Simulation summary

CaHfNi2 [Fm-3m]
functional: r²SCAN
volume: 16.9 Å³ per atom

Sr7ZrN6 [Pbcn]
functional: r²SCAN
volume: 20.3 Å³ per atom